Within r²SCAN+U, brownmillerite-type Ca<sub>2</sub>FeMnO<sub>5</sub> (at T = 300 K) is found to have a lattice thermal conductivity within one 100 nm grain (a) of 3.4 W/(m K), a lattice thermal conductivity within one 100 nm grain (b) of 2.9 W/(m K) and a lattice thermal conductivity within one 100 nm grain (c) of 3.5 W/(m K).

Within r²SCAN+U, monoclinic vanadium(IV) carbonate [P2<sub>1</sub>/c, monoclinic] (at T = 600 K) is found to have a lattice thermal conductivity within one 100 nm grain (a) of 2.5 W/(m K), a lattice thermal conductivity within one 100 nm grain (b) of 0.92 W/(m K) and a lattice thermal conductivity within one 100 nm grain (c) of 2.2 W/(m K).

monoclinic holmium pentaphosphide [P2<sub>1</sub>/m, monoclinic] (at T = 600 K) was studied in r²SCAN, where its lattice thermal conductivity within one 100 nm grain (a) equals 2.0 W/(m K), its lattice thermal conductivity within one 100 nm grain (b) equals 3.0 W/(m K) and its lattice thermal conductivity within one 100 nm grain (c) equals 2.4 W/(m K).

orthorhombic Na<sub>2</sub>PtS<sub>2</sub> [Cmc2<sub>1</sub>, orthorhombic] (at T = 300 K) was studied in r²SCAN, where its lattice thermal conductivity within one 100 nm grain (a) equals 5.3 W/(m K), its lattice thermal conductivity within one 100 nm grain (b) equals 0.87 W/(m K) and its lattice thermal conductivity within one 100 nm grain (c) equals 0.77 W/(m K).